Calculated properties

GaN (P63mc) with Sb on 2.78% of the N sites (1.2×10²¹ cm⁻³), periodic array of neutral dopants, at the undoped r2SCAN lattice, no spin-orbit coupling by LAK on r²SCAN geometries (remark: the same calculation in HSE06 missed its lab check; other states lie between the host-like edges) => computed Δ(E_C − E_V) on doping for the host-like band edges 0.189 eV
hydroxylated (101) face of α-cristobalite SiO₂ with 4.9 OH nm⁻² present as single silanols, band of the bend of OH bonded to Hf and Si (one mode per cell) at the reacting site before the step O-HfCl3* + HCOOH → O-HfCl2(O2CH)* + HCl (earlier: HfCl4 binds at O-H and loses Cl as HCl), slab model with a cell area of 1.6 nm² by rev-vdW-DF2 (remark: such values missed their lab check in r2SCAN+rVV10) => harmonic frequency 1124 cm-1
Si/Sn-codoped ZrO₂ in the antipolar Pbca phase, 6.25 cation% Si and 6.25 cation% Sn, σ = 0, single SQS configuration, Zr₂₈Si₂Sn₂O₆₄ by DFT-r2SCAN (remark: not checked against measurements) => shortest pseudocubic lattice parameter 5.017 Å, intermediate edge length of the pseudocubic cell 5.100 Å, maximum pseudocubic lattice parameter 5.229 Å
amorphous In-Zn-O with In:Zn = 1:5, O atom (bonded to 4 Zn; 3.76 Å from the defect) at interstitial H (charge +1; as a hydroxyl; nearest metals Zn at 2.2 Å, Zn at 2.4 Å, Zn at 2.4 Å, Zn at 2.7 Å and In at 2.7 Å) by DFT-r2SCAN (remark: not checked against measurements; a learned potential made the glass; includes a lasting rearrangement of the glass; without the cell's charged background, about 0.2 eV higher per unit of positive charge; with the core hole its sign may differ) => O 1s binding energy shift without final-state effects, relative to the O average in the defect-free film 0.77 eV, O 1s binding energy shift without final-state effects, relative to the same atom in the absence of the defect 0.35 eV
pseudomorphic Si₀.₅Ge₀.₅ layer on the Si(001) substrate, Si atom (bonded to 1 H at 1.61 Å, 1 Si at 2.31 Å and 3 Ge at 2.36 to 2.62 Å; bonded to the added H; 8.0 Å into the Si0.5Ge0.5 from the other interface) at interstitial H (charge -1; 7.9 Å into the Si0.5Ge0.5 from the interface) in a stack by r²SCAN ΔSCF on HSE06 geometries (remark: atoms' shifts narrowly missed their lab check; one small model of the interface; the frozen core made Si's shifts 12% too large in test molecules) => Si 2p core-level shift relative to the same atom in the defect-free structure -0.47 eV
CuAl2 (space group I4/mcm), Mn-O pair (Mn on Cu's site and interstitial O), θ phase structure, 96-site supercell, 3.12 Å apart, sharing 2 host neighbours, O beside 4 Al by DFT-r2SCAN => change in relaxation volume upon pair formation 0.4 Å3, largest displacement among the host lattice atoms 0.23 Å, net Bader charge of manganese -1.80 e, d_min(Mn-Cu) 2.41 Å, displacement of Mn from the ideal lattice site 0.09 Å, net Bader charge of oxygen -1.82 e
ferroelectric t-KNbO₃(001) (P4mm) between (001)-oriented iridium plates with no voltage across them, thickness 16 cation planes, NbO₂ at the lower interface and KO at the upper, fcc Ir at the film's in-plane lattice constant, abrupt interfaces, one domain, P↑ pointing at the top interface, planes counted from the bottom, the interface P points away from by r²SCAN+rVV10 (remark: not checked against measurements) => cation ⟨q_Bader⟩ in cation layer 7 2.85 e, cation ⟨q_Bader⟩ in cation layer 8 0.83 e, cation ⟨q_Bader⟩ in cation layer 9 2.85 e, cation ⟨q_Bader⟩ in cation layer 10 0.83 e, cation ⟨q_Bader⟩ in cation layer 11 2.85 e, cation ⟨q_Bader⟩ in cation layer 12 0.83 e
outward migration of hydrogen at Ru(101̄0), 7 H* per cell, areal density 10.1 nm⁻², weakest-binding H emerging from its minimum-energy site ≤ 2.15 Å deep to its minimum-energy surface site, other H* staying adsorbed by BEEF-vdW on rescaled rev-vdW-DF2 geometries (remark: not checked against measurements) => ZPE-uncorrected overall barrier 0.14 eV